HISS predicts that an O vacancy decorated with 2 F near the interface of amorphous SiO2 on amorphous InGaZnO4 (model no. 2) (within non-crystalline InGaZnO4, 3.2 Å from interface no. 1) (remark: one site in one model; shallow levels aren't counted; includes a wider rearrangement of the stack) has a stable charge across the gap of amorphous InGaZnO4 of 0.00 e.
HSE06 ΔSCF on r2SCAN+rVV10 geometries gives a C atom (in C4H8O; bonded to 3 H and C) of reacted butanal (turned into C4H10NO (with NH2 from the slab, on Si)) on β-Si3N4(0001) with 6.0 NH2 and 6.0 NH per nm² (coverage 0.67 per nm²) (remark: its lab check passed, but had no case like this; other products may be lower) a core-level C 1s binding energy (from the vacuum level of the adsorbate-free surface, calibrated to one measured line) of 289.60 eV.
RPBE gives Va_Ti-mediated W_Ti diffusion in hcp Ti (path: the lowest for long-range travel within one plane) a migration barrier of 0.58 eV.
r2SCAN+rVV10 gives the reaction SiCl3* + H* → SiCl2* + HCl(g) (elimination from an adsorbed fragment; the group's Cl leaves with the other site's H, and its Si atom bonds to that site) at two bonded surface atoms (Si-SiCl3 and Si-H) on Si(110) with all other surface sites terminated by H (1.25 nm² supercell) (remark: not checked against measurements) a reaction energy (to the separated products) of 2.48 eV, a reaction energy (to the adsorbed products, before desorption) of 2.30 eV and a desorption energy of the gaseous product of 0.18 eV.
HSE06 (relaxed in HSE06) predicts that absorbed moisture (a single H2O, molecular or as two -OH groups) in amorphous indium-gallium-zinc oxide with a metal atom ratio of 1:1:2 (at a site beside a void where it rests at charge 0 as two hydroxyls, with O bonded to Ga at 1.88 Å, In at 2.18 Å, and O bonded to Zn at 1.99 Å, Ga at 2.06 Å, Zn at 2.09 Å) (remark: a learned potential made the glass; not checked against measurements, and a related check on crystals missed; one site in one model) has an energy as two hydroxyls less that as the whole molecule of -0.39 eV.
HSE06 gives interstitial W in monoclinic HfO2 (P21/c) (charge -1, spin 1/2, about C1 symmetry, nucleus: O with 4 Hf at 2.15 to 2.26 Å, 3.03 Å from the atom with the most spin) a net p spin on the atom (in its PAW sphere) of 0.031 electrons.
ωB97X-D3(BJ) predicts that gaseous AuH⁻ (doublet, anion of: gold monohydride) has a zero-point energy of 0.108 eV and a harmonic wavenumber of 1734 cm-1.
r2SCAN+rVV10 gives polar orthorhombic (Pca21) Hf0.5Zr0.5O2 with Sc on 6.25% of the cation sites and compensating vacancies on 1.56% of the O sites ((111) film at +2% biaxial strain, one quasi-random Hf15Zr15Sc2O63 cell) a density of 7.792 g/cm³ and an effective polar phonon frequency of 282 cm-1.
HSE06-D3(BJ)//r2SCAN+rVV10 predicts that the reaction O-H* + BuCN → O-(BuCN·H)* (BuCN = pentanenitrile) on amorphous Al2O3 with 7.2 OH per nm² (1.11 nm² cell) (remark: r2SCAN+rVV10 missed its lab check on barriers; a higher saddle may lie on the way; one patch of a glass that a learned potential made; the slab has a lower form) has an activation barrier (from the adsorbed state) of 1.43 eV and a transition-state energy (relative to the separated reactants) of 0.25 eV.
PBEsol gives tetragonal (P42/nmc) HfO2 with Zr on 50% of the cation sites, with the dopants filling adjacent cation planes in turn, normal to the polar phase's c axis (stress-free, Hf16Zr16O64 cell) a shortest edge of the pseudocubic cell of 5.057 Å, a middle edge of the pseudocubic cell of 5.057 Å and a longest edge of the pseudocubic cell of 5.173 Å.
rev-vdW-DF2 gives the transition state for diffusion of H into the Al/Sc-terminated Al3Sc(111) surface (1.1 H atoms/nm², between its most stable site up to 2.15 Å deep and that 2.15 to 4.3 Å deep) a height of H above the clean surface's top atoms of -2.71 Å, a distance from H to the nearest Al of 1.77 Å, a distance from H to the nearest Sc of 1.96 Å and a Bader charge of H of -0.97 e.
r2SCAN+rVV10//rev-vdW-DF2 gives the dissociation step *CNH → *NH + *C on the (111) facet of NiSi terminated by both Ni and Si (remark: not checked against measurements; the surface itself rearranges) a reaction energy (each species adsorbed separately) of -0.62 eV.
ωB97M-V//ωB97X-D3(BJ) gives gaseous ZrH (name: zirconium monohydride) (remark: a ground state's spin is unsure) a Zr 5s share of the orbital emptied by vertical ionization of 73 %, a Zr 4d share of the orbital emptied by vertical ionization of 22 %, a share of the orbital emptied by vertical ionization that lies outside the free atoms' occupied shells of 4 % and a root-mean-square radius of the orbital emptied by vertical ionization of 2.0 Å.
a collision-limit estimate on PBE0-D3(BJ) gives the gas-phase reaction Se(NHMe)2 → Se(NHMe) + NHMe (remark: not checked against measurements) a log10 of an upper bound on the high-pressure rate constant in s⁻¹ (200 °C) of -2.4, a log10 of an upper bound on the high-pressure rate constant in s⁻¹ (300 °C) of 1.4 and a log10 of an upper bound on the high-pressure rate constant in s⁻¹ (400 °C) of 4.1.
r2SCAN on r2SCAN+rVV10 geometries predicts that a surface W atom (bonded to 10 W, and to N of the adsorbate; level with the adsorbate-free surface's top heavy atom) beside reacted N2O (split into N2 (on W) and O (on W)) on clean W(110) (surface coverage 0.88 nm⁻²) (remark: other products may be lower) has a Bader charge of W (ground state) of 0.34 e and a Bader charge of W (with the core hole, counting its charge) of -0.23 e.
TASK gives an O vacancy close to the interface of polar 4H-SiC surfaces with nitrided SiO2 (in amorphous SiO2, 5.5 Å from interface 1 (nitrided SiO2 on Si-face 4H-SiC(0001)), site bonded to 2 Si) (remark: one site in one model; shallow levels aren't counted) a stable charge across the gap of 4H-SiC of 0.00 e.
HSE06 on r2SCAN geometries predicts that slip by 1/2[1-10] on (111) in InP (F-43m) (in the shuffle set, with 2×10²⁰ free electrons per cm³) (remark: not checked against measurements) has a unstable stacking fault energy (also relaxed sideways) of 911 mJ/m².
PBEsol + Boltzmann transport with a constant mean free path gives monoclinic RhSi (P21/c) (r²SCAN geometry, a < b < c setting) (remark: the same calculation in r2SCAN missed its lab check) an ordinary weak-field Hall coefficient at 295 K (negative if electron-like) (averaged over directions) of 8.09 ×10⁻¹⁰ m³/C.
harmonic transition-state theory on RPBE//rev-vdW-DF2 predicts that the reaction SiCH3* → CH3* + Si* on Si-terminated NbSi2(10-12) (remark: the surface itself rearranges) has a log10 of the forward rate constant in s⁻¹ (200 °C) of -6.5, a log10 of the forward rate constant in s⁻¹ (300 °C) of -3.2, a log10 of the forward rate constant in s⁻¹ (400 °C) of -0.9 and a log10 of the backward rate constant in s⁻¹ (300 °C, per site at unit coverages) of 0.5.
r2SCAN on r2SCAN+rVV10 geometries gives a free-standing (101) film of 8 cation layers cut from polar orthorhombic (Pca21) ZrO2 (polar axis c, with 3 HF taken up on each face per 37 Å² cell) (remark: not checked against measurements; includes the effect of the field from its faces' net charge; it may have no barrier to the lower form; only metastable) an excess energy per surface area (mean of both faces, relative to the crystal and free HF at 0 K) of -0.717 J/m², an energy relative to the bulk monoclinic (P21/c) phase and free HF at 0 K of -157.6 meV per cation and an energy change from the bare film (per HF taken up, negative if favorable) of -2.020 eV.
scalar-relativistic Hartree-Fock gives an isolated pair of neutral Te and Cs atoms (lowest electronic state found, relative to the separate atoms) (remark: not checked against measurements) an interaction energy (0.35 Å apart) of 10201.4 eV, an interaction energy (0.4 Å apart) of 7150.5 eV, an interaction energy (0.45 Å apart) of 5136.9 eV, an interaction energy (0.5 Å apart) of 3791.5 eV, an interaction energy (0.6 Å apart) of 2119.0 eV and an interaction energy (0.7 Å apart) of 1281.4 eV.
RPBE gives an O vacancy near the interface of Si4O5N2 on Si(001) (1.9 Å into the amorphous Si4O5N2 from interface 1, total charge 0, reaction: among the atoms of Si-Si + H2O, a step that breaks Si-Si and O-H and forms Si-H and Si-H) (remark: one path at one site in one model; not checked against measurements) an energy of the initial state relative to the neutral site alone and H2O in the gas of 1.40 eV and an energy of the final state relative to the neutral site alone and H2O in the gas of 1.56 eV.
LAK + Boltzmann transport with a constant mean free path gives orthorhombic LaRe2Si2 (Imma) (r²SCAN geometry, a < b < c setting) (remark: the same calculation in r2SCAN missed its lab check; a component's sign depends on the scattering that is assumed; so anisotropic that a polycrystal's value can lie far from the mean) an ordinary weak-field Hall coefficient at 295 K (negative if electron-like) (field along a) of -6.07 ×10⁻¹⁰ m³/C, an ordinary weak-field Hall coefficient at 295 K (negative if electron-like) (field along b) of 3.61 ×10⁻¹⁰ m³/C, an ordinary weak-field Hall coefficient at 295 K (negative if electron-like) (field along c) of -0.772 ×10⁻¹⁰ m³/C and an ordinary weak-field Hall coefficient at 295 K (negative if electron-like) (averaged over directions) of -1.08 ×10⁻¹⁰ m³/C.
r2SCAN gives a Ga atom (neighbours O at 1.84, 1.86 and 1.89 Å; H at 1.65 Å; nearest metal Zn at 2.86 Å; 1.65 Å from the defect) at an O vacancy holding two H (charge 0; as two H on metals; the missing O was bonded to 1 In and 2 Ga; nearest metals Ga at 1.6 Å, In at 2.2 Å, Ga at 2.5 Å, Zn at 2.9 Å and Ga at 3.6 Å) in amorphous InGaZnO4 with a low mass density of 5.53 g cm⁻³ (remark: such values missed their lab check; a learned potential made the glass) a quadrupole coupling C_Q of ⁷¹Ga of -9.3 MHz and a field-gradient asymmetry η of 0.65.
transition-state theory on rev-vdW-DF2//r2SCAN+rVV10 predicts that the reaction [I]* + HfCp(NMe2)3 → NMe2* + [I]Hf(C5H5)(NMe2)2 (HfCp(NMe2)3 = (cyclopentadienyl)tris(dimethylamido)hafnium) at a full inhibitor layer of iodoethane (bound by EtI → C2H4* + I* + ½ H2; 2.5 per nm²) on clean Ru(0001) (cell footprint 1.57 nm², gas pressure set to 10 Pa) (remark: not checked against measurements; from a constrained structure, not a true saddle; with estimated vibrations) has a log10 of the rate constant of the reaction from the adsorbed state in s⁻¹ (250 °C) of -14.0.
r2SCAN+rVV10 predicts that the reaction Mo(NtBu)2(NMe2)2 → Mo(NtBu)2(NMe2)* + NMe2* (Mo(NtBu)2(NMe2)2 = bis(tert-butylimido)bis(dimethylamido)molybdenum) at a full inhibitor layer of butylphosphonic acid (bound by BuPO3H2 → PC4H10O3* + ½ H2; 5.9 per nm²) on clean Mo(110) (1.54 nm² supercell) (remark: not checked against measurements; a structure isn't fully relaxed; a surface atom is drawn up, over an unknown barrier; an inhibitor lifts off the surface, over an unknown barrier; from a constrained structure, not a true saddle; includes a rearrangement of the surface; its electronic state is in doubt; the inhibitors move aside, over an unknown barrier) has a transition-state energy (relative to the separated reactants) of 4.42 eV, an activation barrier (from the adsorbed state) of 5.04 eV and a shift of the transition-state energy by the inhibitor (inhibited less uninhibited surface, each at its best site) of 9.08 eV.
LDA gives wurtzite AlN with Gd on 8.33% of the cation sites ((0001) film at +2% biaxial strain, one quasi-random Al44Gd4N48 cell, uniform polarization reversal through the layered hexagonal structure) a spontaneous polarization (half the charge switched along c) of 117.6 μC/cm².
TASK on r2SCAN geometries gives Si-site-doped SiGe (F-43m) with 7.3×10²⁰ Sb atoms per cm³ (3.12% of that sublattice) (ordered-alloy model without spin-orbit coupling, periodic arrangement of neutral dopant atoms, undoped bulk r2SCAN cell dimensions) (remark: not checked against measurements) a band velocity relative to the undoped band's (corrected for the array's band folding, at the Fermi surface) of 0.98, a spectral weight kept by the unfolded band (at the Fermi surface) of 90 %, a share of the band on Sb (at the Fermi surface) of 5.8 % and a share of the band on the replaced atom before doping (at the Fermi surface) of 1.5 %.
r2SCAN-D4//ωB97X-D3(BJ) gives gaseous SnCl4(py) (name: tetrachloro(pyridine)tin) (remark: not checked against measurements) a vertical ionization energy of 9.58 eV, a vertical electron affinity of 1.08 eV, an adiabatic electron affinity of 2.15 eV and an anion vertical detachment energy of 3.11 eV.
HSE06 predicts that a substitutional carbon impurity at the gallium site (CGa) in GaP (remark: a charge may not be stable; this method missed its lab check) has a transition level above valence band (+1/0) of 1.18 eV, a transition level below conduction band (+1/0) of 1.08 eV, a transition level above valence band (0/-1) of 1.41 eV and a transition level below conduction band (0/-1) of 0.85 eV. In experiments on GaP (F-43m), the defect level above the valence band is 0.054 eV (for C, acceptor).
r2SCAN+rVV10 predicts that ZB AlN containing zirconium dopants on 6.25% of cation sites and compensating cation vacancies at a site fraction of 2.08% (no applied stress, one SQS realization with cell contents Al44Zr3N48) has a volume per cation site of 21.39 Å³.
r2SCAN gives a Zn atom (bonded to 4 O; to 5 O without the defect; 3.60 Å from the defect) at interstitial H (charge -1; as a hydroxyl; nearest metals Zn at 2.4 Å, Zn at 2.7 Å, In at 2.7 Å, In at 2.7 Å and In at 2.8 Å) in amorphous oxide with a metal composition of In:Ga:Zn = 1:3:6 (remark: such values missed their lab check; a learned potential made the glass; metals trap two of the electrons, and in HSE06 such forms are almost never as stable as charge +1; includes a lasting rearrangement of the glass) a quadrupole coupling C_Q of ⁶⁷Zn of 55.0 MHz and a field-gradient asymmetry η of 0.49.